Calculated properties

With HSE06 on r2SCAN geometries, we obtain for an O atom (of a hydroxyl; neighbours Ga at 1.91 Å (which has 4 O), In at 2.24 Å (6 O); H at 0.969 Å; 0.97 Å from the defect) at interstitial H (charge -1; as a hydroxyl; nearest metals Ga at 2.4 Å, In at 2.6 Å, In at 2.7 Å, In at 2.8 Å and In at 3.2 Å) in amorphous In-Ga-Zn oxide (In:Ga:Zn = 4:1:1) (remark: such values missed their lab check; a learned potential made the glass; metals trap two of the electrons, and in HSE06 such forms are almost never as stable as charge +1; includes a lasting rearrangement of the glass; the sign means little, as η is near 1) a quadrupole coupling C_Q of ¹⁷O of -6.88 MHz and a field-gradient asymmetry η of 0.93.
Calculations on an O atom (bonded to 1 In, 1 Ga and 2 Zn; to 1 In and 3 Zn without the defect; 3.68 Å from the defect) at an O vacancy holding two H (charge +2; as one H on metal and a hydroxyl; the missing O was bonded to 1 In and 2 Ga; nearest metals Ga at 1.9 Å, Ga at 2.1 Å, In at 2.3 Å, Zn at 2.9 Å and Zn at 3.1 Å) in InGaZnO4 in the amorphous phase with LAK on r2SCAN geometries (remark: such values missed their lab check; a learned potential made the glass; includes a lasting rearrangement of the glass) yield a quadrupole coupling C_Q of ¹⁷O of 1.58 MHz.
Calculations on an O atom (bonded to 1 In, 2 Ga and 1 Zn; 3.04 Å from the defect) at an O vacancy (charge 0; the missing O was bonded to 1 In, 1 Ga and 1 Zn; nearest metals Ga at 1.5 Å, Zn at 1.7 Å, In at 2.4 Å, Zn at 3.2 Å and In at 3.7 Å) in amorphous 5:1:6 indium-gallium-zinc oxide with HSE06 on r2SCAN geometries (remark: such values missed their lab check; a learned potential made the glass) yield a quadrupole coupling C_Q of ¹⁷O of -2.55 MHz.
With LAK on r2SCAN geometries, we obtain for an O atom (of a hydroxyl; neighbours Ga at 1.92 Å (which has 4 O), Zn at 2.01 Å (4 O); H at 0.985 Å; 0.99 Å from the defect) at interstitial H (charge -1; as a hydroxyl; nearest metals Ga at 2.4 Å, Zn at 2.5 Å, Zn at 2.5 Å, Zn at 2.6 Å and Zn at 3.0 Å) in Ga-Zn-O in the amorphous phase (Ga:Zn at. ratio 1:5) (remark: such values missed their lab check; a learned potential made the glass; it may ionize in a larger cell; metals trap two of the electrons, and in HSE06 such forms are almost never as stable as charge +1; includes a lasting rearrangement of the glass) a quadrupole coupling C_Q of ¹⁷O of -5.33 MHz and a field-gradient asymmetry η of 0.58.
With HSE06 on r2SCAN geometries, we obtain for an O atom (bonded to 2 In and 1 Ga; 3.25 Å from the defect) at an O vacancy (charge 0; the missing O was bonded to 3 In; nearest metals In at 1.8 Å, In at 2.2 Å, In at 2.3 Å, In at 2.8 Å and Ga at 3.8 Å) in amorphous In-Ga oxide (In:Ga = 3:1) (remark: such values missed their lab check; a learned potential made the glass) a quadrupole coupling C_Q of ¹⁷O of 5.86 MHz.
Calculations on an O atom (bonded to 2 Ga and 2 Zn at 1.94 to 2.10 Å) in amorphous 1:3:2 indium-gallium-zinc oxide (non-defective cell, melt-quench realization 3) with r²SCAN (remark: such values missed their lab check; a learned potential made the glass) yield a quadrupole coupling C_Q of ¹⁷O of 3.06 MHz and a field-gradient asymmetry η of 0.82.
Calculations on an O atom (bonded to 3 In and 1 Ga; 3.78 Å from the defect) at an O vacancy (charge 0; the missing O was bonded to 3 In and 1 Zn; nearest metals In at 1.7 Å, In at 2.1 Å, Zn at 2.4 Å, In at 2.7 Å and Zn at 3.1 Å) in amorphous 4:2:3 indium-gallium-zinc oxide with HSE06 on r2SCAN geometries (remark: such values missed their lab check; a learned potential made the glass; it may ionize in a larger cell) yield a quadrupole coupling C_Q of ¹⁷O of 3.13 MHz.
With r2SCAN with semicore states, we obtain for an O atom (bonded to 2 Ga and 1 Zn at 1.84 to 2.00 Å) (the higher in coupling of 2 such) in amorphous 1:1:2 indium-gallium-zinc oxide (non-defective cell, melt-quench realization 5) (remark: such values missed their lab check; a learned potential made the glass) a quadrupole coupling C_Q of ¹⁷O of 5.61 MHz.
Calculations on an O atom (bonded to 1 In and 3 Zn at 1.90 to 2.21 Å) in amorphous 5:1:3 indium-gallium-zinc oxide (non-defective cell, melt-quench realization 1) with LAK on r2SCAN geometries (remark: such values missed their lab check; a learned potential made the glass) yield a quadrupole coupling C_Q of ¹⁷O of -2.40 MHz.
With HSE06 on r2SCAN geometries, we obtain for an O atom (neighbours In at 2.08 Å (which has 5 O), In at 2.16 Å (6 O), In at 2.19 Å (6 O); 2.93 Å from the defect) at an O vacancy holding one H (charge -1; as H on metal; the missing O was bonded to 1 In and 2 Ga; nearest metals Ga at 1.8 Å, In at 2.1 Å, Ga at 2.7 Å, In at 3.2 Å and Zn at 3.3 Å) in amorphous 2:1:1 indium-gallium-zinc oxide (remark: such values missed their lab check; a learned potential made the glass; it may ionize in a larger cell; metals trap two of the electrons, and in HSE06 such forms are almost never as stable as charge +1; includes a lasting rearrangement of the glass; the sign means little, as η is near 1) a quadrupole coupling C_Q of ¹⁷O of 5.76 MHz and a field-gradient asymmetry η of 0.98.
Calculations on an O atom (bonded to 2 In, 1 Ga and 1 Zn; 2.92 Å from the defect) at interstitial H (charge -1; as H on metal; nearest metals In at 1.7 Å, In at 2.1 Å, In at 3.1 Å, In at 3.5 Å and Ga at 4.0 Å) in amorphous In-Ga-Zn oxide (In:Ga:Zn = 3:1:1) with r²SCAN (remark: such values missed their lab check; a learned potential made the glass; usually not the lowest form at this charge; includes a lasting rearrangement of the glass) yield a quadrupole coupling C_Q of ¹⁷O of -2.10 MHz and a field-gradient asymmetry η of 0.78.
Calculations on an O atom (bonded to 1 In, 1 Ga and 1 Zn; to 3 In without the defect; 3.93 Å from the defect) at interstitial H (charge -1; as a hydroxyl; nearest metals Zn at 2.2 Å, In at 2.5 Å, In at 2.7 Å, Ga at 3.3 Å and Ga at 3.3 Å) in amorphous 3:1:2 indium-gallium-zinc oxide with r²SCAN (remark: such values missed their lab check; a learned potential made the glass; the structure isn't a minimum in HSE06; it may ionize in a larger cell; metals trap two of the electrons, and in HSE06 such forms are almost never as stable as charge +1; includes a lasting rearrangement of the glass) yield a quadrupole coupling C_Q of ¹⁷O of 5.08 MHz and a field-gradient asymmetry η of 0.12.
With r²SCAN, we obtain for an O atom (bonded to 1 In and 3 Zn; 2.59 Å from the defect) at an O vacancy (charge 0; the missing O was bonded to 1 In and 3 Zn; nearest metals In at 1.5 Å, Zn at 1.7 Å, Zn at 2.4 Å, Zn at 2.4 Å and In at 3.4 Å) in In-Zn-O in the amorphous phase (In:Zn at. ratio 1:1) (remark: such values missed their lab check; a learned potential made the glass) a quadrupole coupling C_Q of ¹⁷O of -3.68 MHz and a field-gradient asymmetry η of 0.33.
Calculations on an O atom (bonded to 3 Ga; 3.59 Å from the defect) at an O vacancy (charge 0; the missing O was bonded to 2 In and 1 Ga; nearest metals In at 2.2 Å, In at 2.3 Å, Ga at 2.9 Å, In at 3.0 Å and Zn at 3.4 Å) in amorphous 2:3:1 indium-gallium-zinc oxide with LAK on r2SCAN geometries (remark: such values missed their lab check; a learned potential made the glass; it may ionize in a larger cell) yield a quadrupole coupling C_Q of ¹⁷O of 5.12 MHz.
Calculations on an O atom (bonded to 2 In and 2 Ga at 2.03 to 2.21 Å) in In-Ga-O in the amorphous phase (In:Ga at. ratio 2:1) (non-defective cell, melt-quench realization 2) with r2SCAN with semicore states (remark: such values missed their lab check; a learned potential made the glass; the sign means little, as η is near 1) yield a quadrupole coupling C_Q of ¹⁷O of -2.94 MHz.
Calculations on an O atom (bonded to 1 In and 2 Ga; 3.29 Å from the defect) at an O vacancy holding one H (charge -1; as H on metal; the missing O was bonded to 1 In and 2 Ga; nearest metals Ga at 1.7 Å, In at 1.8 Å, Ga at 2.3 Å, Ga at 3.2 Å and Ga at 3.3 Å) in amorphous 1:4:1 indium-gallium-zinc oxide with r²SCAN (remark: such values missed their lab check; a learned potential made the glass; metals trap two of the electrons, and in HSE06 such forms are almost never as stable as charge +1) yield a quadrupole coupling C_Q of ¹⁷O of 4.99 MHz and a field-gradient asymmetry η of 0.55.
With HSE06 on r2SCAN geometries, we obtain for an O atom (bonded to 3 Ga; 3.45 Å from the defect) at interstitial H (charge +1; as a hydroxyl; nearest metals Ga at 2.4 Å, Ga at 2.5 Å, In at 2.6 Å, In at 2.9 Å and In at 3.1 Å) in In-Ga-O in the amorphous phase (In:Ga at. ratio 1:2) (remark: such values missed their lab check; a learned potential made the glass) a quadrupole coupling C_Q of ¹⁷O of 4.76 MHz.
With LAK on r2SCAN geometries, we obtain for an O atom (neighbours Ga at 1.91 Å (which has 4 O), Zn at 1.96 Å (3 O), Zn at 2.07 Å (4 O), Zn at 2.14 Å (4 O); 3.06 Å from the defect) at an O vacancy holding one H (charge -1; as H on metal; the missing O was bonded to 1 Ga and 3 Zn; nearest metals Ga at 1.5 Å, Zn at 1.7 Å, Zn at 1.8 Å, Zn at 2.0 Å and Ga at 3.3 Å) in Ga-Zn-O in the amorphous phase (Ga:Zn at. ratio 1:1) (remark: such values missed their lab check; a learned potential made the glass; metals trap two of the electrons, and in HSE06 such forms are almost never as stable as charge +1) a quadrupole coupling C_Q of ¹⁷O of 1.63 MHz and a field-gradient asymmetry η of 0.35.
Calculations on an O atom (bonded to 2 In and 1 Ga; 3.07 Å from the defect) at interstitial H (charge -1; as H on metal; nearest metals In at 1.8 Å, In at 1.9 Å, Ga at 2.7 Å, Ga at 3.2 Å and In at 3.4 Å) in amorphous In-Ga-Zn oxide (In:Ga:Zn = 2:2:1) with LAK on r2SCAN geometries (remark: such values missed their lab check; a learned potential made the glass; usually not the lowest form at this charge) yield a quadrupole coupling C_Q of ¹⁷O of 4.93 MHz.
With LAK on r2SCAN geometries, we obtain for an O atom (bonded to 2 In and 1 Ga; 3.33 Å from the defect) at interstitial H (charge -1; as H on metal; nearest metals Zn at 1.6 Å, Zn at 1.9 Å, Zn at 2.8 Å, Zn at 3.0 Å and In at 3.1 Å) in amorphous 2:1:3 indium-gallium-zinc oxide (remark: such values missed their lab check; a learned potential made the glass; the structure isn't a minimum in HSE06; usually not the lowest form at this charge) a quadrupole coupling C_Q of ¹⁷O of 4.54 MHz.
Calculations on an O atom (bonded to 5 In at 2.22 to 2.62 Å) in In-Zn-O in the amorphous phase (In:Zn at. ratio 2:1) (non-defective cell, melt-quench realization 1) with r2SCAN with semicore states (remark: such values missed their lab check; a learned potential made the glass) yield a quadrupole coupling C_Q of ¹⁷O of -1.03 MHz.
Calculations on an O atom (bonded to 2 Ga and 1 Zn; 2.69 Å from the defect) at interstitial H (charge -1; as a hydroxyl; nearest metals Ga at 2.5 Å, Ga at 2.6 Å, Ga at 2.6 Å, Ga at 2.7 Å and Ga at 2.8 Å) in amorphous Ga-Zn oxide (Ga:Zn = 5:1) with r²SCAN (remark: such values missed their lab check; a learned potential made the glass; metals trap two of the electrons, and in HSE06 such forms are almost never as stable as charge +1; the sign means little, as η is near 1) yield a quadrupole coupling C_Q of ¹⁷O of 4.01 MHz and a field-gradient asymmetry η of 0.92.
With r²SCAN, we obtain for an O atom (bonded to 1 Ga and 3 Zn at 1.88 to 2.07 Å) in Ga-Zn-O in the amorphous phase (Ga:Zn at. ratio 1:2) (non-defective cell, melt-quench realization 2) (remark: such values missed their lab check; a learned potential made the glass) a quadrupole coupling C_Q of ¹⁷O of 3.34 MHz and a field-gradient asymmetry η of 0.23.
Calculations on an O atom (bonded to 2 Ga and 1 Zn; 2.94 Å from the defect) at an O vacancy holding one H (charge +1; as H on metal; the missing O was bonded to 2 Ga and 1 Zn; nearest metals Ga at 1.8 Å, Zn at 2.0 Å, Ga at 2.5 Å, Zn at 3.1 Å and Ga at 3.3 Å) in Ga-Zn-O in the amorphous phase (Ga:Zn at. ratio 2:1) with HSE06 on r2SCAN geometries (remark: such values missed their lab check; a learned potential made the glass) yield a quadrupole coupling C_Q of ¹⁷O of 6.19 MHz.